Calculated properties

Q: What does PBEsol give for alpha-cristobalite-like CO2?
A: The conduction-band effective mass is 0.92 m0.

Task: estimate the PBEsol result for Rh2Co4CuAl7 [Amm2, #38] (+1.8% shear strain between [100] and [010]).
Answer: near-Fermi-level density of states (DOS, window half-width ≈ 0.4 eV) 0.443 states/eV per atom and total energy per atom referenced to zero strain 1.654 meV/atom